Simulation summary

GaMg2 (P-62c, hexagonal)
functional: r²SCAN
formation energy from the elements: -0.16 eV atom⁻¹
lab value: formation enthalpy -35.1 kJ/mol (referred to solid Mg and solid Ga)

LiVHP2O8 (Pc, monoclinic)
functional: r²SCAN+U
formation energy from the elements: -2.35 eV atom⁻¹

InBi3O6 (R-3, rhombohedral)
functional: r²SCAN
formation energy from the elements: -1.37 eV atom⁻¹

HfAl2F6 (P-3m1, trigonal)
functional: HSE06+D3
formation energy from the elements: -2.87 eV atom⁻¹